{"formula": "regular Hf-O bond near the interface of orthorhombic Hf0.5Zr0.5O2(100) on amorphous Al2O3", "case": "0.0 Å into the amorphous Al2O3 from interface 1, total charge 0, reaction: among the atoms of Hf-O + H2, a step that breaks Hf-O and H-H and forms Zr-H, Al-H and O-H", "xc": "r²SCAN + transition-state theory with a kT/h prefactor", "remark": "one path at one site in one model; a more direct path may be much lower; more than one step, with one saddle converged; not checked against measurements", "log10 of the ZPE-corrected forward rate constant in s⁻¹ at 125 °C": -13.1, "log10 of the ZPE-corrected forward rate constant in s⁻¹ at 400 °C": -2.3, "zero-point-corrected log10 of the reverse reaction rate in s⁻¹ at 125 °C": -3.1, "zero-point-corrected log10 of the reverse reaction rate in s⁻¹ at 400 °C": 3.7}
{"formula": "Co", "sg": "P63/mmc, no. 194", "case": "unsupported (11-20) film with a thickness of 1.84 nm, made, 15 atomic layers thick, [1-100] transport direction, T = 300 K", "xc": "DFT-PBEsol", "remark": "not checked against measurements; a lower magnetic state may have been missed", "width-normalized ballistic conductance at ΔEF = -0.2 eV [G₀/nm]": 19.4, "width-normalized ballistic conductance at ΔEF = -0.1 eV [G₀/nm]": 19.0, "width-normalized ballistic conductance at ΔEF = +0.1 eV [G₀/nm]": 18.8, "width-normalized ballistic conductance at ΔEF = +0.2 eV [G₀/nm]": 19.3}
{"formula": "Cu diffusion along the Σ13 (31-40)[0001] symmetric tilt grain boundary in hcp Ru", "xc": "DFT-r2SCAN", "remark": "this method missed its lab check", "migration energy of the Cu–vacancy pair on Ru sites along [0001] [eV]": 1.62, "migration energy of the Cu–vacancy pair on Ru sites along [5-720] [eV]": 1.78, "barrier to copper migration by an interstitial or interstitialcy mechanism along [0001] [eV]": 1.56, "barrier to copper migration by an interstitial or interstitialcy mechanism along [5-720] [eV]": 1.96}
{"formula": "2×2 In adatom structure of clean InN(0001)", "case": "reaction CH4(g) → CH3* + H* (dissociative adsorption; CH3 goes to the In rest atom and H to the In adatom) at an adatom and the nearest rest atom (bare In and bare In), lateral cell area of 1.30 nm²", "xc": "r²SCAN+rVV10", "net Bader charge of the reacting C atom at the saddle point [e]": -0.40, "net Bader charge of the reacting H atom at the saddle point [e]": -0.09}